Calculated properties

Task: estimate the PET-OMAD-S (machine-learned potential) result for tetragonal AgGaGeS4 (I-4).
Answer: heat of formation -0.5 eV/atom

Task: estimate the MACE-MPA-0 (machine-learned potential) result for orthorhombic ordered Ga0.75Al0.25P0.25As0.75 (Pmm2).
Answer: heat of formation -0.4 eV/atom